DFT results

According to optB88-vdW//rev-vdW-DF2, the reaction SiCl* + H* → HCl* + Si* on Ru(0001) (remark: the same calculation in rev-vdW-DF2 missed its lab check; probably too high; only an estimate, as no saddle converged) has an E$_{a}$ relative to separately adsorbed reactants of 1.96 eV. At the B2GP-PLYP-D3(BJ)//ωB97X-D3(BJ) level, the gas-phase ion-pair formation e⁻ + CH3CCl3 → CCl3CH2⁺ (rearranged) + H⁻ + e⁻ (parent molecule: 1,1,1-trichloroethane) (remark: not checked against measurements) shows a thermodynamic threshold energy at 0 K of 11.38 eV. At the r2SCAN+rVV10 level, the etch step (*Si)SiF3 + HF(g) → *SiH + SiF4(g) (HF breaking the last Si-Si back bond; once the site has reacted with 2 HF) on Si(111) whose top-layer Si atoms each carry one H (1.15 nm² cell) shows a Si-F separation at the saddle point (bond formed in the reaction) of 1.90 angstrom, a Si-H separation at the saddle point (bond formed in the reaction) of 1.87 angstrom, a F-H separation at the saddle point (bond broken in the reaction) of 1.16 angstrom, a r‡(Si-Si), bond cleaved in the reaction of 2.68 angstrom and a lower bound on ν‡, the imaginary frequency at the saddle point of 993 1/cm. At the rev-vdW-DF2 level, the bond scission of adsorbed HCOOH that gives CHOH* and O* on molybdenum (321) shows a breaking O-C bond distance at the TS of 1.80 angstrom, a ν$_{imag}$ of the transition state (magnitude, slab frozen) of 484 1/cm, a net QTAIM charge on the adsorbate in the transition state of -1.23 e and a zero-point energy correction to the forward activation energy of -0.07 eV. According to HSE06, a vacancy of O next to a vacancy of Si in α-quartz SiO2 (space group P3221) (charge -1, spin 1/2, about C1 symmetry, nucleus: Si with 4 O at 1.60 to 1.62 Å, 6.52 Å from the atom with the most spin) (remark: the isotropic part lacks core polarization) has an isotropic HFCC of ²⁹Si of -1.57 MHz and a ²⁹Si anisotropic hyperfine parameter b (with A∥ = a + 2b) of -0.42 MHz. According to HISS, a-SiO$_{2}$/a-InGaZnO$_{4}$ interface with a nearby oxygen vacancy (0.7 Å into the amorphous InGaZnO4 from interface 2, total charge +1, reaction: H in the O vacancy → the vacancy + H on a nearby anion) (remark: one path at one site in one model; the products have a lower arrangement; not checked against measurements) has an activation energy of the reverse reaction of 1.04 eV. At the harmonic transition-state theory on RPBE//rev-vdW-DF2 level, the dissociation of SiH$_{4}$* into SiH$_{3}$* and H* on the Si-terminated C54 TiSi$_{2}$(111) surface precovered with 10.3 Cl atoms/nm² (1.36 nm² cell) (remark: the surface itself rearranges; the layer rearranges into a lower form than its reference; an adsorbed state may be short-lived; the layer has a lower arrangement that the search missed; counts from the reactant's rearranged layer; the top may be too high, as its layer is in a higher form than the reactant's; may include a further rebuilding of the surface) shows a log10 of the reverse rate constant in s⁻¹ at 300 °C, per site at unit coverages of 3.4. At the transition-state theory on ωB97M-V//PBE0-D3(BJ) level, the gas-phase reaction ZrCl3(OMe) → ZrHCl3 + HCHO (remark: not checked against measurements; the saddle lies below the separated products) shows a log10 of the high-pressure-limit rate constant in s⁻¹ at 200 °C of -13.9, a log10 of the high-pressure-limit rate constant in s⁻¹ at 300 °C of -9.0 and a log10 of the high-pressure-limit rate constant in s⁻¹ at 400 °C of -5.6. At the r2SCAN+rVV10 level, a substrate-free ZrO$_{2}$ film with a thickness of 8 cation layers, cut parallel to the (101) plane of the polar Pca21 crystal (polar axis c, with 3 × (O added as a peroxide) on each face per 37 Å² cell) (remark: not checked against measurements) shows a layer-averaged bond length for cation layer 7 (layer 1 at the positive polar face) of 2.127 angstrom and a layer-averaged bond length for cation layer 8 (layer 1 at the positive polar face) of 2.158 angstrom. At the PBEsol (partly with r2SCAN force constants) + T-matrix and Boltzmann transport level, Nb on Ga's site in ZnInGaO4 (space group R3m) (ordered model, charge +2, no free-carrier scattering, 1e20 defects/cm³, averaged over directions) (remark: the same calculation in r2SCAN missed its lab check on dopants that give free carriers; the defect's scattering is probably a little low; the real, disordered material conducts heat much less well) shows a phonon thermal conductivity at room temperature with defect-induced force-constant changes but no mass difference of 21.1 W/mK. At the HSE06 level, a v$_{Ga}$ center in CuAu-I ordered InGaAs$_{2}$ (net spin 0 μB at charge -1 and 1 μB at charge -2) (remark: the spin is unsure; may be a broken-symmetry spin state) shows a (−/2−) double acceptor level above the valence band of 0.35 eV and a (−/2−) double acceptor level below the conduction band of 0.28 eV. According to transition-state theory on r2SCAN+rVV10, the reaction N-H* + SiMe3(NMe2) → N-SiMe3* + HNMe2 (SiMe3(NMe2) = (dimethylamino)trimethylsilane) on amorphous Si$_{3}$N$_{4}$ with 4.3 × 10¹⁴ F/cm² and 4.3 × 10¹⁴ NH/cm² (1.16 nm² cell, gas at 10 Pa) (remark: this method missed its lab check on sticking probabilities; its edge-sharing tetrahedra may be unusually reactive; one patch of a glass that a learned potential made; the slab has a lower form) has a log₁₀ of the net reaction rate per surface site (s⁻¹) at 150 °C, side reactions ignored of -8.5, a log₁₀ of the net reaction rate per surface site (s⁻¹) at 250 °C, side reactions ignored of -7.3, a log₁₀ of the net reaction rate per surface site (s⁻¹) at 350 °C, side reactions ignored of -6.5 and a log₁₀ of the net reaction rate per surface site (s⁻¹) at 450 °C, side reactions ignored of -5.9.